DFT results

1. tetragonal AgGaS₂: r2SCAN formation energy -0.63 eV/atom; vs experiment: formation enthalpy -302.8 kJ/mol (298 K, EMF)
2. Ca₂IrTaO₆ (P2₁/c, no. 14): PBEsol formation energy -2.50 eV/atom
3. WBS₄ (P2₁, no. 4): r2SCAN+rVV10 formation energy -0.67 eV/atom
4. CsZr3ON3 (Pmn21): r2SCAN formation energy -1.91 eV/atom
5. TiGe (I4₁/amd, no. 141): r2SCAN formation energy -0.63 eV/atom
6. ScGeSe (P4/nmm, no. 129): r2SCAN formation energy -1.17 eV/atom
7. Sr4SnSi3N8 (P1): r2SCAN formation energy -1.11 eV/atom
8. HfTaB₂C (R3̄m, no. 166): r2SCAN formation energy -0.92 eV/atom
9. TaOsIr (Pnma, no. 62): r2SCAN formation energy -0.31 eV/atom
10. Gd₇Cu₁₆MnO₃₂ (P2, no. 3): r2SCAN+U formation energy -1.77 eV/atom
11. SrZr₃N₄ (C2/m, no. 12): r2SCAN formation energy -1.69 eV/atom
12. Gd₂O₃ (R3̄c, no. 167): r2SCAN formation energy -3.67 eV/atom; vs experiment: Gd2O3 (body-centred cubic, Ia-3): formation enthalpy -433.9 kcal/mol (298.15 K)